Simulation summary

PBEsol + SOC gives As2 La1 Pt2 Sr1 in P-3m1 an intraband plasma frequency Ωp of 3.5 eV, an rms electron speed at EF of 0.60 ×10⁶ m/s, an ω_log of 10 meV, an α²F(ω)/ω-weighted RMS phonon energy of 13 meV, a λ⟨ω²⟩ of 59 meV² and a phonon energy at which the cumulative electron-phonon coupling λ(ω) reaches half its total of 8.9 meV.
PBEsol + SOC predicts that 211 MAX phase Ta2AlC has an intraband plasma frequency Ωp of 4.8 eV, an rms electron speed at EF of 0.57 ×10⁶ m/s, an ω_log of 22 meV, an α²F(ω)/ω-weighted RMS phonon energy of 37 meV, a λ⟨ω²⟩ of 460 meV² and a phonon energy at which the cumulative electron-phonon coupling λ(ω) reaches half its total of 18 meV.
r2SCAN meta-GGA predicts that Y3Mg7Ru in P63/mmc has an intraband plasma frequency Ωp of 3.0 eV, an rms electron speed at EF of 0.42 ×10⁶ m/s, an ω_log of 15 meV, an α²F(ω)/ω-weighted RMS phonon energy of 18 meV, a λ⟨ω²⟩ of 90 meV² and a phonon energy at which the cumulative electron-phonon coupling λ(ω) reaches half its total of 16 meV.
Experiment gives Cu (Fm-3m) a plasma energy of 8.7 eV (Drude fit with constant interband permittivity) and an electron–phonon coupling constant of 0.13 (tunnelling). r2SCAN meta-GGA gives Cu in Fm-3m an intraband plasma frequency Ωp of 9.3 eV, an rms electron speed at EF of 1.15 ×10⁶ m/s, a N(EF) for both spins of 0.29 per eV per atom, an electron–phonon mass-enhancement parameter λ of 0.13, an electron–phonon transport coupling constant λtr of 0.13 and a λtr-weighted median phonon energy of 19 meV.